Calculations on a cubic MgAg (111)/L12 NbRh3 (111) junction, coincidence cell 2 with r2SCAN+rVV10 yield an ideal work of separation of 2.87 J/m², a shortest interatomic distance across the interface of 2.58 Å and a contact potential Vc of -1.57 eV.

With r2SCAN+rVV10 with HSE06 band edges, we obtain for a bilayer with PbO on top of SnS2 (remark: unreliable, as it has next to no gap) a conduction band offset of PbO with respect to SnS2 of 2.75 eV.

Calculations on tetragonal Ba2CaWO6 (112) covered by zinc-blende AlSb (110) with r2SCAN+rVV10 with HSE06 band edges yield a valence band offset of AlSb with respect to Ba2CaWO6 of 3.42 eV and a conduction band offset of AlSb with respect to Ba2CaWO6 of 0.728 eV.

Calculations on ferroelectric orthorhombic HfO2 (110) covered by orthorhombic YFeO3 (100) with r2SCAN+rVV10 with HSE06 band edges yield a valence band offset of YFeO3 with respect to HfO2 of 1.06 eV and a conduction band offset of YFeO3 with respect to HfO2 of -1.35 eV.

Calculations on I41/amd TbPO4(110) on I4/mmm SnF4(001) with r2SCAN+rVV10 with HSE06 band edges (remark: 4f levels left out) yield a valence band offset of TbPO4 with respect to SnF4 of 2.03 eV and a conduction band offset of TbPO4 with respect to SnF4 of 4.39 eV.

Calculations on Fm-3m Pt(100) on Pa-3 RuS2(100) with r2SCAN+rVV10 (remark: this method failed a lab check: work of separation) yield an ideal work of separation of 2.85 J/m².

With r2SCAN+rVV10 with HSE06 band edges, we obtain for the tetragonal FePt (100)/orthorhombic Gd3GaO6 (110) interface (remark: this method failed a lab check: a barrier's change between two metals on one substrate; 4f levels left out) an n-type Schottky barrier height of 2.51 eV and a p-type Schottky barrier height of 2.82 eV.

With HSE06 with spin-orbit coupling where it matters, at 300 K, we obtain for thortveitite-type calcium pyroarsenate a hole density-of-states effective mass (HSE06) of 5.83 mₑ.

Calculations on a L10 MnPt (101)/tetragonal La2Pd2O5 (110) junction with r2SCAN+rVV10 (remark: this method failed a lab check: work of separation) yield an ideal work of separation of 1.81 J/m².

With r2SCAN+rVV10, we obtain for a cubic RbBr (110)/tetragonal CuInSe2 (110) junction an ideal work of separation of 0.347 J/m², a shortest interatomic distance across the interface of 2.73 Å and an interfacial dipole shift of -1.78 eV.

Calculations on tetragonal CuInSe2 (110) covered by hexagonal SrCuAs (10-12) with r2SCAN+rVV10 with HSE06 band edges yield a valence band offset of SrCuAs with respect to CuInSe2 of 0.797 eV and a conduction band offset of SrCuAs with respect to CuInSe2 of 0.580 eV.

With r2SCAN+rVV10, we obtain for a cubic AuZn (110)/rhombohedral HgIn (11-20) junction an ideal work of separation of 1.45 J/m², a shortest interatomic distance across the interface of 2.77 Å and a contact potential Vc of 0.811 eV.